Crystal	Space group	Method	Remark	Energy of mixing from Sc2TiZnN and In2TiZnN in the P4/mmm structure [meV/atom]
orthorhombic In$_{3}$N$_{2}$ScTi$_{2}$Zn$_{2}$	Fmmm	r2SCAN meta-GGA	doubtful: the cell and its end members may not have kept one structure	-23.82